Computed values

Within r2SCAN meta-GGA, PtZnSb (space group F-43m) is found to have a magnetization M of 0.00 Bohr magnetons per atom. Within DFT (PBEsol), SrIn<sub>2</sub>Pb<sub>2</sub> (space group I4/mmm) is found to have a magnetization M of 0.00 Bohr magnetons per atom. Within r2SCAN meta-GGA, Sm<sub>2</sub>CF<sub>2</sub> (space group P-3m1) (remark: 4f moments left out) is found to have a magnetization M of 0.00 Bohr magnetons per atom. Within r2SCAN+rVV10, BaSnI (space group R-3m) is found to have a magnetization M of 0.00 Bohr magnetons per atom. Within r2SCAN meta-GGA, TiMo<sub>2</sub>Al (space group Fm-3m) (remark: the magnetic order is undecided) is found to have a magnetization M of 0.23 Bohr magnetons per atom. Within DFT (PBEsol), ScP<sub>2</sub>O<sub>6</sub>F (space group I-42d) is found to have a magnetization M of 0.00 Bohr magnetons per atom. Within r2SCAN meta-GGA, BaIn<sub>8</sub> (space group P4/mmm) is found to have a magnetization M of 0.00 Bohr magnetons per atom. ordered Mg<sub>1.5</sub>Hg<sub>0.5</sub>Rh (space group P4/mmm) was studied in r2SCAN meta-GGA, where its magnetization M equals 0.00 Bohr magnetons per atom. CsGa<sub>3</sub> (space group I-4m2) was studied in r2SCAN meta-GGA, where its magnetization M equals 0.00 Bohr magnetons per atom. ordered LiTa<sub>0.5</sub>Nb<sub>0.5</sub>O<sub>3</sub> (space group R3) was studied in r2SCAN+rVV10, where its magnetization M equals 0.00 Bohr magnetons per atom. CsLuMo<sub>2</sub>O<sub>8</sub> (space group P-3m1) was studied in r2SCAN meta-GGA, where its magnetization M equals 0.00 Bohr magnetons per atom. YTh3 (space group R-3m) was studied in DFT (PBEsol), where its magnetization M equals 0.00 Bohr magnetons per atom. Within r2SCAN+rVV10, ordered Na<sub>0.5</sub>Li<sub>0.5</sub>Cl (space group R-3m) is found to have a magnetization M of 0.00 Bohr magnetons per atom. Within HSE06 hybrid DFT, Sr<sub>2</sub>AlSbO<sub>6</sub> (space group P4/mmm) is found to have a magnetization M of 0.00 Bohr magnetons per atom. SrMg<sub>2</sub>P<sub>2</sub> (space group P-3m1) was studied in r2SCAN+rVV10, where its magnetization M equals 0.00 Bohr magnetons per atom. Within r2SCAN meta-GGA, Ba3Au2O6 (space group Pmmm) is found to have a magnetization M of 0.00 Bohr magnetons per atom. Ac2AsTe (space group P63/mmc) was studied in DFT (PBEsol), where its magnetization M equals 0.00 Bohr magnetons per atom. Within HSE06 hybrid DFT, tetragonal double perovskite Cs<sub>2</sub>AgAuCl<sub>6</sub> is found to have a magnetization M of 0.00 Bohr magnetons per atom. Within r2SCAN+rVV10, NbHTe<sub>2</sub> (space group R3m) is found to have a magnetization M of 0.00 Bohr magnetons per atom. Ta2O3BrCl3 (space group Cm) was studied in r2SCAN+D4, where its magnetization M equals 0.00 Bohr magnetons per atom. Within r2SCAN meta-GGA, Na<sub>2</sub>TlAgF<sub>6</sub> (space group R3) is found to have a magnetization M of 0.00 Bohr magnetons per atom. Within r2SCAN meta-GGA, Pb(HCO<sub>2</sub>)<sub>2</sub> (space group P2<sub>1</sub>2<sub>1</sub>2) is found to have a magnetization M of 0.00 Bohr magnetons per atom. Ag3Sb (space group Pmm2) was studied in r2SCAN meta-GGA, where its magnetization M equals 0.00 Bohr magnetons per atom. Hf<sub>2</sub>TlS (space group P-6m2) was studied in r2SCAN meta-GGA, where its magnetization M equals 0.00 Bohr magnetons per atom. dolomite-type CaSn(BO<sub>3</sub>)<sub>2</sub> was studied in HSE06 hybrid DFT, where its magnetization M equals 0.00 Bohr magnetons per atom. CaNiO<sub>3</sub> (space group R-3) was studied in r2SCAN meta-GGA, where its magnetization M equals 0.00 Bohr magnetons per atom. Within r2SCAN meta-GGA, Pb<sub>2</sub>OClF (space group Cmme) is found to have a magnetization M of 0.00 Bohr magnetons per atom. RaBaCu<sub>4</sub>As<sub>4</sub> (space group P4mm) was studied in r2SCAN meta-GGA, where its magnetization M equals 0.00 Bohr magnetons per atom. BaPdAs (space group P213) was studied in r2SCAN+rVV10, where its magnetization M equals 0.00 Bohr magnetons per atom. ThBe2H3 (space group P-3m1) was studied in r2SCAN meta-GGA, where its magnetization M equals 0.00 Bohr magnetons per atom. CuSi<sub>2</sub>P<sub>3</sub> (space group Imm2) was studied in r2SCAN meta-GGA, where its magnetization M equals 0.00 Bohr magnetons per atom. MgAu<sub>2</sub>F<sub>12</sub> (space group P-4m2) was studied in r2SCAN+rVV10, where its magnetization M equals 0.00 Bohr magnetons per atom.